According to optB86b-vdW, a bilayer of α-In2Se3-type Al2Te3 (fourfold side down) sliding from AbBcA BaAcB to AbBcA CbBaC stacking (stacking order: bottom → top, anions: uppercase) (remark: not checked against measurements; rough, as the gap is nearly or fully closed) has a change in the electrostatic potential discontinuity, top-side minus bottom-side vacuum of 23.0 mV and a switchable 2D polarisation (half the magnitude of the change in vertical dipole per unit area) of 0.102 pC/m.

According to HSE06-D3(BJ) on r2SCAN+rVV10 geometries, a bilayer of MoSSe (S-Mo-Se from the bottom) on MoSSe (Se-Mo-S from the bottom) sliding from AbA BcB to AbA CaC stacking (under a normal load of 1 GPa, stacking sequence read from the bottom, uppercase = anion) (remark: not checked against measurements) has a change in the electrostatic potential discontinuity, top-side minus bottom-side vacuum of 152.6 mV and a switchable 2D polarisation (half the magnitude of the change in vertical dipole per unit area) of 0.675 pC/m.